At the DFT (PBE) level, a (100)-oriented FeB-type hafnium monosilicide surface (13.6 Å film) shows a mean density of states in a window of roughly ±0.2 eV centred on EF of 0.442 states/eV per atom.
According to rev-vdW-DF2, CrSe4Ta [#31] has a magnetic moment of 0.5 μB per atom.
At the rev-vdW-DF2 level, the (111) surface of VIr3 [Pm-3m] (6.6 Å film) (remark: doubtful: it includes the strain energy of another functional's geometry) shows a surface energy γ of 2.9 J/m2.
According to DFT (LDA), ferroelectric LiNbO3 [R3c] has a lattice constant a of 5.072 Å and a c of 13.69 Å. When LiNbO3 (R3c) is measured, a = 5.148, c = 13.863 Å (single crystal, congruent composition).
At the hybrid DFT (HSE06) level, a (110)-oriented zinc-blende gallium monophosphide surface [#216] (5.8 Å film) shows a CBM depth below vacuum of 4.7 eV. In experiments on it, the electron affinity is 3.45 eV (single crystal, (110) face, cleaved surface, approximate preliminary value, photoemission).
According to DFT (r2SCAN), CN2NbW2 [#5] has a volume per atom of 10 A^3/atom.
According to r2SCAN+D3(BJ), a (10-10)-oriented As2Ga3P surface [#186] (6.8 Å film) has an E_vac − E_VBM of 5.2 eV.
According to r2SCAN+rVV10, CNNb4 [#11] has a calculated band gap of 0.0 eV.
At the PBE+D3(BJ) level, an atomically thin sheet of Br2I2PbSr [#12] (2 layers) shows a cleavage energy Ecl of 0.2 J/m2.
At the DFT (PBE) level, a neutral Vac(S) center in NbS2Se2Tl3 [#42] (32-atom cell) shows a mean radial shift ⟨Δr⟩ of the defect's first neighbours (negative if inward) of 0.126 Å and a largest displacement magnitude among host-lattice atoms of 0.399 Å.
At the DFT (PBE) level, a neutral N(P) center in B2NP [#156] (36-atom cell) shows a calculated width of the largest electronic gap close to EF of 0.746 eV and a calculated E_LUMO − E_HOMO of 0.746 eV.
According to DFT (PBEsol), Sn2SiGe3 [Imm2] has a heat of formation of 0.1 eV/atom.